| Compound | Case | Functional | Remark | Result |
|---|---|---|---|---|
| amorphous InGaZnO4 | In atom (bonded to 5 O at 2.05 to 2.23 Å), defect-free, quenched sample 3 | r²SCAN | such values missed their lab check, which had only other elements; a learned potential made the glass | ¹¹⁵In quadrupolar coupling constant C_Q 306 MHz; electric field gradient asymmetry parameter 0.42 |
| amorphous In-Ga-Zn oxide (In:Ga:Zn = 2:1:1) | In atom (bonded to 5 O; 3.69 Å from the defect) at an O vacancy (charge +2; the missing O was bonded to 3 In; nearest metals In at 2.2 Å, In at 2.5 Å, Ga at 2.7 Å, Zn at 2.7 Å and Zn at 2.8 Å) | LAK on r²SCAN geometries | such values missed their lab check, which had only other elements; a learned potential made the glass; includes a lasting rearrangement of the glass | ¹¹⁵In quadrupolar coupling constant C_Q -295 MHz |
| amorphous indium gallium zinc oxide with an atomic ratio of In:Ga:Zn = 3:1:1 | In atom (bonded to 5 O; 2.69 Å from the defect) at interstitial H (charge -1; as H on metal; nearest metals In at 1.9 Å, In at 2.0 Å, In at 2.7 Å, Zn at 2.9 Å and In at 3.2 Å) | r²SCAN | such values missed their lab check, which had only other elements; a learned potential made the glass; usually not the lowest form at this charge; includes a lasting rearrangement of the glass | ¹¹⁵In quadrupolar coupling constant C_Q 216 MHz; electric field gradient asymmetry parameter 0.71 |
| indium gallium oxide (amorphous, 3 In per 1 Ga) | In atom (bonded to 5 O; 3.08 Å from the defect) at interstitial H (charge -1; as H on metal; nearest metals In at 1.8 Å, In at 2.2 Å, In at 2.5 Å, In at 3.0 Å and In at 3.1 Å) | r²SCAN | such values missed their lab check, which had only other elements; a learned potential made the glass; usually not the lowest form at this charge | ¹¹⁵In quadrupolar coupling constant C_Q 206 MHz; electric field gradient asymmetry parameter 0.71 |
| amorphous indium gallium zinc oxide with an atomic ratio of In:Ga:Zn = 4:1:1 | In atom (bonded to 6 O; 3.77 Å from the defect) (the lower in coupling of 2 such) at an O vacancy (charge +2; the missing O was bonded to 2 In, 1 Ga and 1 Zn; nearest metals Ga at 2.3 Å, In at 2.3 Å, In at 2.5 Å, Zn at 2.7 Å and In at 3.6 Å) | HSE06 on r²SCAN geometries | such values missed their lab check, which had only other elements; a learned potential made the glass; includes a lasting rearrangement of the glass | ¹¹⁵In quadrupolar coupling constant C_Q -123 MHz |
| amorphous indium gallium zinc oxide with an atomic ratio of In:Ga:Zn = 2:2:1 | In atom (bonded to 6 O at 2.05 to 2.47 Å), defect-free, quenched sample 8 | r²SCAN with semicore states | such values missed their lab check, which had only other elements; a learned potential made the glass; the sign means little, as η is near 1 | ¹¹⁵In quadrupolar coupling constant C_Q 221 MHz |
| In₂O₃ (amorphous) | In atom (bonded to 6 O at 2.08 to 2.37 Å), defect-free, quenched sample 2 | LAK on r²SCAN geometries | such values missed their lab check, which had only other elements; a learned potential made the glass | ¹¹⁵In quadrupolar coupling constant C_Q -231 MHz |
| amorphous indium gallium zinc oxide with an atomic ratio of In:Ga:Zn = 10:1:1 | In atom (bonded to 6 O; 3.44 Å from the defect) at an O vacancy holding one H (charge +1; as H on metal; the missing O was bonded to 3 In; nearest metals In at 2.1 Å, In at 2.2 Å, In at 2.3 Å, In at 3.5 Å and In at 3.8 Å) | LAK on r²SCAN geometries | such values missed their lab check, which had only other elements; a learned potential made the glass | ¹¹⁵In quadrupolar coupling constant C_Q -67 MHz |
| indium zinc oxide (amorphous, 5 In per 1 Zn) | In atom (bonded to 6 O; 3.52 Å from the defect) at interstitial H (charge +1; as a hydroxyl; nearest metals In at 2.4 Å, Zn at 2.5 Å, In at 2.6 Å, Zn at 2.9 Å and In at 3.2 Å) | HSE06 on r²SCAN geometries | such values missed their lab check, which had only other elements; a learned potential made the glass | ¹¹⁵In quadrupolar coupling constant C_Q 274 MHz |
| indium gallium oxide (amorphous, 1 In per 1 Ga) | In atom (bonded to 6 O; 3.55 Å from the defect) at an O vacancy holding one H (charge +1; as H on metal; the missing O was bonded to 2 In and 1 Ga; nearest metals In at 1.8 Å, In at 2.0 Å, Ga at 2.8 Å, In at 3.6 Å and Ga at 3.7 Å) | r²SCAN | such values missed their lab check, which had only other elements; a learned potential made the glass; includes a lasting rearrangement of the glass | ¹¹⁵In quadrupolar coupling constant C_Q -130 MHz; electric field gradient asymmetry parameter 0.41 |
| amorphous In-Zn oxide (In:Zn = 1:1) | In atom (bonded to 6 O; 3.77 Å from the defect) at interstitial H (charge -1; as H on metal; nearest metals Zn at 1.7 Å, In at 1.8 Å, In at 3.1 Å, Zn at 3.1 Å and In at 3.3 Å) | r²SCAN | such values missed their lab check, which had only other elements; a learned potential made the glass; usually not the lowest form at this charge; includes a lasting rearrangement of the glass | ¹¹⁵In quadrupolar coupling constant C_Q 134 MHz; electric field gradient asymmetry parameter 0.26 |
| amorphous indium gallium zinc oxide with an atomic ratio of In:Ga:Zn = 4:2:3 | In atom (neighbours O at 2.01, 2.07, 2.08 and 2.58 Å; H at 1.89 Å; nearest metal Ga at 3.07 Å; 1.89 Å from the defect) at an O vacancy holding one H (charge +1; as H on metal; the missing O was bonded to 2 In and 2 Zn; nearest metals In at 2.0 Å, Zn at 2.2 Å, In at 2.3 Å, Zn at 2.6 Å and In at 3.4 Å) | HSE06 on r²SCAN geometries | such values missed their lab check, which had only other elements; a learned potential made the glass; the sign means little, as η is near 1 | ¹¹⁵In quadrupolar coupling constant C_Q 159 MHz; electric field gradient asymmetry parameter 0.98 |